Formula & Symmetry & System & Functional & D(E) averaged from about 0.4 eV below to about 0.4 eV above EF [states/eV per atom] \\
\hline
Sr3NiAl3Ge2 & P31m, #157 & neutral aluminum vacancy (V_Al), 27-atom supercell & r2SCAN+SOC & 0.449 \\
CaTiSb2 & R-3m, #166 & gallium substituting for titanium (Ga_Ti), 1-in-7 replacement & r2SCAN+SOC & 0.394 \\
Mo6PtGa & Pm-3, #200 & - & optB88-vdW & 0.724 \\
Pd3AgCu2Au2In4 & P3m1 & - & AM05 & 0.319 \\
Hf3Ti2Pt3 & P63/mcm, #193 & neutral boron at an interstitial site (B_i), 32-atom supercell & LDA & 0.962 \\
Cs2MgPbP2 & P-4m2, #115 & - & WC & 0.210 \\
SrPd2SnAs & P4/nmm, #129 & neutral tin vacancy (V_Sn), 30-atom supercell & r2SCAN+rVV10 & 0.417 \\
Zr3Pt2AuAl3 & P31m, #157 & neutral antisite gold on the aluminum sublattice (Au_Al), 54-atom supercell & r²SCAN & 0.515 \\
TiPtAl5 & P4/mmm, #123 & - & HSEsol & 0.364 \\
Sc4CNO2 & I4/mmm, #139 & - & HSE & 0.158 \\
Y8Si5As & I-4, #82 & neutral antisite arsenic on the silicon sublattice (As_Si) (site 1 of 2), 28-atom supercell & r2SCAN+rVV10 & 0.617 \\
RhAgTe4 & P2/m, #10 & copper substituting for silver (Cu_Ag), 1-in-4 replacement & HISS & 0.229 \\